Calculated properties

formula & space group & case & functional & surface energy [J/m^2] \\
\hline
AuBi2Sb & R-3m & (10-10) surface, 5.0 Å film & r2SCAN meta-GGA & 0.27 \\